According to PBEsol, the (11-20) surface of RbMgCrBr6 [P312] (13.3 Å film) has a surface energy of 0.22 J/m2. At the HSE06 level, the (11-20) surface of CsO3Br [R3m, #160] (16.1 Å thick film) shows a surface energy of 0.14 J/m2. At the r2SCAN level, the (100) surface of AuAl [I4/mcm, #140] (13.1 Å thick film) shows a surface energy of 0.66 J/m2. According to HSE06, the (110) surface of GdCu2In [Fm-3m, #225] (4.6 Å thick film) (remark: doubtful: it includes the strain energy of another functional's geometry) has a surface energy of 1.17 J/m2. At the HSE06 level, the (100) surface of ordered Si1.5Ge0.5C [Pmn2_1, #31] (9.3 Å thick film) (remark: doubtful: it includes the strain energy of another functional's geometry) shows a surface energy of 1.62 J/m2. At the r2SCAN level, the (010) surface of Y6AsSe5 [C2/m, #12] (18.1 Å thick film) shows a surface energy of 0.91 J/m2. At the PBEsol level, the (001) surface of RbSbO2 [C2/c, #15] (7.0 Å thick film) shows a surface energy of 0.30 J/m2. At the BEEF-vdW level, the (110) surface of MgRhCuSn [F-43m] (6.7 Å film) (remark: doubtful: it includes the strain energy of another functional's geometry) shows a surface energy of 0.92 J/m2. At the MACE-MPA-0 (machine-learned potential) level, the (010) surface of CoNi2 [C2/c, #15] (11.0 Å thick film) shows a surface energy of 2.69 J/m2. According to PBEsol, the (010) surface of Ca2PtP [Amm2] (6.4 Å film) has a surface energy of 0.96 J/m2. According to HSE06, the (10-11) surface of AlB2-type scandium diboride (4.3 Å thick film) (remark: doubtful: it includes the strain energy of another functional's geometry) has a surface energy of 2.59 J/m2. At the HSE06 level, the (10-10) surface of La6InSn2 [P-62m, #189] (7.5 Å thick film) (remark: doubtful: it includes the strain energy of another functional's geometry) shows a surface energy of 0.90 J/m2.